When the reaction HfI4 → HfI3* + I* on bare Ru(0001) surface (1.01 nm² cell) is calculated with r2SCAN+rVV10 (remark: other bonds change too), the Hf-I distance at the transition state (a bond that the reaction breaks) is 3.47 Å, the lower bound on the transition state's imaginary frequency is 42 cm-1 and the zero-point correction to the transition-state energy (relative to the separated reactants) is 0.00 eV.